ordered Mg3In0.5Al0.5 in Amm2 | PBEsol | formation energy per atom: -0.02 eV atom⁻¹
Au3PS4 in P-43m | BLYP (remark: without LO-TO splitting) | top zone-centre optical mode: 349 cm⁻¹
CsAcSe2 in P6_3/mmc, +0.8% (11-20) biaxial strain | r2SCAN | computed bandgap energy: 2.85 eV
NaTlFe2Se4 in C2, keeping the NaTlFe2S4 lattice | mTASK | net spin moment: 0.00 μB/atom
Zn3Cd3SeTe5 in P3m1 | vdW-DF2 | formation energy per atom: -0.48 eV atom⁻¹
PdCuAsSe in P4/nmm | HSE06 | volume: 22.3 Å3/atom
Hf4GaSi in I422 | HSE06 | lowest zone-center optical phonon frequency (negative if imaginary): 94.33 cm⁻¹
full-Heusler VRu2Si, under an applied pressure of 7.5 GPa | r²SCAN-L (remark: not the ground state) | volume: 12.7 Å3/atom
Zr4TiGa in P4/mmm | PBEsol (remark: without LO-TO splitting) | top zone-centre optical mode: 223 cm⁻¹
LaCuSb in P-6m2 | HSE06 (remark: without LO-TO splitting) | top zone-centre optical mode: 210 cm⁻¹
Mg2ZnO3 in Immm, shear strain of +3.6% between the [010] and [100] directions | r2SCAN | computed bandgap energy: 3.60 eV
Nb3Ru4Cu in I4/mmm, -3.6% (001) biaxial strain | SevenNet-l3i5 (machine-learned potential) | volume: 15.2 Å3/atom
Na2PbGeTeSe3 in Cm | r2SCAN | average Se nearest-neighbor distance: 2.361 Å | average Te nearest-neighbor distance: 2.633 Å
HfSnO4 in C2/c, -0.75% biaxial strain in the (100) plane | MACE-MPA-0 (machine-learned potential) | strain energy per atom: 1.616 meV/atom | ⟨σ∥⟩ (tension positive): -2.992 GPa
Ca2ZnTe3 in P6_322 | AM05 (remark: doubtful: the cell and its end members may not have kept one structure) | mixing energy relative to CaTe and ZnTe in the P63/mmc structure: 79.21 meV/atom
NaRhF6 in R-3 | HISS | net spin moment: 0.25 μB/atom
NbWRuC3 in Cm | r²SCAN+SOC | DOS within ~0.2 eV of EF: 0.284 states/eV per atom
PbSe2 in I4/mcm, [100] axis strained uniaxially by +0.75% | sX-LDA | strain energy per atom: 0.138 meV/atom | longitudinal stress in uniaxial tension (+) or compression (−): 0.242 GPa
InGa5BAs7 in R3m, [0001] axis strained uniaxially by +1.5% | r2SCAN | strain energy per atom: 2.302 meV/atom | longitudinal stress in uniaxial tension (+) or compression (−): 2.212 GPa
AgCuGa in P-6m2 | HSE06 | formation energy per atom: -0.03 eV atom⁻¹
RhIn2 in P4/mmm | PBEsol (remark: without LO-TO splitting) | top zone-centre optical mode: 214 cm⁻¹
Ta3In in P4/mmm, +2.4% biaxial strain in the (100) plane | HSE06 (remark: without LO-TO splitting) | top zone-centre optical mode: 179 cm⁻¹
Tl2HfBr6 in C2/m | HSE06 | computed bandgap energy: 4.03 eV
CsLi3Br4 in Pm-3m | r2SCAN | electron band mass: 0.40 m0
Ba2NF in R-3m, +0.8% (0001) biaxial strain | PBEsol (remark: without LO-TO splitting) | top zone-centre optical mode: 379 cm⁻¹
RaAu2Cl6 in Immm | r2SCAN | lowest zone-center optical phonon frequency (negative if imaginary): 10.91 cm⁻¹
GdAgO in P4/nmm | PBEsol | bulk modulus: 74 GPa
NbIrAgAl in F-43m | HSE06 | arithmetic mean of the Voigt and Reuss shear moduli: 24.70 GPa | Young's modulus (Voigt–Reuss–Hill average): 71.22 GPa | second-order elastic constant C11: 209.0 GPa | second-order elastic constant C12: 201.7 GPa | second-order elastic constant C44: 65.78 GPa | νH: 0.442
CdZn5S4Te2 in P3m1 | PET-MAD-S 1.6 (machine-learned potential) | bulk modulus: 60 GPa
MgZnC4N4S4 in I-4 | PBEsol | bulk modulus: 4 GPa
BAlAs2 in Pmm2 | HSE06 | maximum distance from As to its first-shell neighbors: 2.426 Å
BaSnF4 in P4/mmm | HSE06 | computed bandgap energy: 3.89 eV